Calculated properties

PBEsol run on Be and Hf co-doped wurtzite AlN (4.17% and 4.17% of cation sites, respectively), zero stress, one Al44Be2Hf2N48 special quasirandom structure (SQS) (remark: not checked against measurements) finished: lattice constant a = 3.124 Å, lattice constant c = 4.975 Å
rev-vdW-DF2 run on VSi2 (10-11) (space group P6222), outer planes as cut: VSi/Si/Si2/Si at depths of 0.0/0.5/1.1/1.7 Å (remark: not checked against measurements) finished: work function = 4.41 eV [experiment: VSi2 (P6222): work function = 3.2 eV (298 K)]
PBE0-D3(BJ)//ωB97X-D3(BJ) run on gaseous Nb(NtBu)(NEt2), name: (tert-butylimido)(diethylamido)niobium (remark: not checked against measurements; a ground state's spin is unsure) finished: vertical ionization potential = 6.14 eV, ionization energy (adiabatic, cation rearranged) = 5.28 eV, electron affinity at the fixed neutral geometry = 0.48 eV, adiabatic electron affinity (AEA) = 0.60 eV, negative-ion vertical detachment energy = 0.71 eV
r2SCAN+rVV10 run on amorphous SiO2 with 4.1 OH/nm², full inhibitor layer of chlorotrimethylsilane (bound by SiMe3Cl + H* → SiC3H9* + HCl), surface cell area 1.45 nm², 2.8 molecules nm⁻² (remark: one patch of a glass that a learned potential made; the slab has a lower form; this layer may not form) finished: maximum pinhole diameter after loss of the most weakly bound molecule = 5.1 Å, van der Waals surface coverage = 0.79, largest opening diameter = 3.2 Å, ⟨z_top⟩ of the adsorbed molecules relative to the surface = 3.1 Å
ωB97M-V//ωB97X-D3(BJ) run on dissociative electron attachment to gas-phase CFCl yielding F⁻ and CCl (remark: not checked against measurements) finished: thermochemical threshold Eth(0 K) = 1.69 eV
r²SCAN run on amorphous In-Ga-Zn-O (In:Ga:Zn = 3:1:2), O atom (bonded to 2 In, 1 Ga and 1 Zn; 3.15 Å from the defect) at interstitial H (charge -1; as a hydroxyl; nearest metals Zn at 2.2 Å, In at 2.5 Å, In at 2.7 Å, Ga at 3.3 Å and Ga at 3.3 Å) (remark: not checked against measurements; a learned potential made the glass; the structure isn't a minimum in HSE06; it may ionize in a larger cell; metals trap two of the electrons, and in HSE06 such forms are almost never as stable as charge +1; includes a lasting rearrangement of the glass; without the cell's charged background, about 0.2 eV higher per unit of positive charge; with the core hole its sign may differ) finished: initial-state ΔBE(O 1s) vs. the O mean in the defect-free film = 0.40 eV, initial-state ΔBE(O 1s) vs. the same atom without the defect = 0.22 eV
r²SCAN run on midpoint of the γ-line for 1/6[11-2] slip on (111) in a disordered fcc Ir0.75Pt0.25 solid solution, segregation-free (remark: rough) finished: dilatation normal to the fault = 0.07 Å
ωB97M-V//r2SCAN+rVV10 with a CCSD(T) cluster correction run on Cl-covered Si(001)-2×1, reaction GeH2(g) + Cl* → GeH2Cl* (insertion in a surface bond) at a surface Ge atom next to Si, 2.36 nm² cell (remark: not checked against measurements; a barrierless path may exist) finished: activation energy with respect to the adsorbed reactant = 0.17 eV, transition state energy with respect to the isolated reactants = -0.28 eV, activation energy of the reverse reaction = 1.88 eV, overall energy barrier (largest rise from any state to a later one) = 0.17 eV